DFT results

crystal; symmetry; functional; result
La3BC2F2; Pnma; DFT-r2SCAN; "La 5d orbital occupancy per atom 1.6; mean energy of the filled lanthanum 5d states measured from the Fermi level -3.01 eV; La 4f orbital occupancy per atom 0.2; mean energy of the filled lanthanum 4f states measured from the Fermi level -2.82 eV; B 2p orbital occupancy per atom 2.2; mean energy of the filled boron 2p states measured from the Fermi level -4.79 eV"
Ag5Br4Cl2; C2/m; r2SCAN+rVV10; worst-axis resistivity scaling figure of merit ρ0 × λ 171 ×10⁻¹⁶ Ω m²
RhGeO4; Cmmm; DFT-r2SCAN; "interband imaginary permittivity ε″ at 3 eV 2.4; interband imaginary permittivity ε″ at 5 eV 5.6"
C16H22N8NiO10; P-1; r2SCAN+rVV10; "energy above the convex hull 211 meV per atom; atomization energy per atom 4.75 eV per atom; mass density 1.76 g cm⁻³"
Cr(SO4)2Br; C2/m; r2SCAN+U+rVV10; "orbital-resolved DOS at EF for Cr 3d (eV⁻¹ per Cr atom) 0.66; orbital-resolved DOS at EF for S 3p (eV⁻¹ per S atom) 0.005; orbital-resolved DOS at EF for Br 4p (eV⁻¹ per Br atom) 1.37; orbital-resolved DOS at EF for O 2p (eV⁻¹ per O atom) 0.13"
Au3GaSb; P2_1/m; DFT-r2SCAN; "EFG Vzz (Ga) -6.28 ×10²¹ V/m²; electric field gradient asymmetry η at the gallium nucleus 0.40; magnitude of CQ(Ga) 26.0 MHz; position of the highest-frequency peak in the gallium NQR spectrum 13.3 MHz; EFG Vzz (Sb) -14.4 ×10²¹ V/m²; electric field gradient asymmetry η at the antimony nucleus 0.58"
V4Cr3Al; P4/mmm; DFT-r2SCAN; "shortest V–Cr bond length 2.52 Å; shortest V–Al bond length 2.61 Å"
Nb2P4O15; P2_1; r2SCAN with spin–orbit coupling; "spin-splitting energy ΔE (VB) 0.00 meV; energy separation of the spin-split conduction bands 0.00 meV"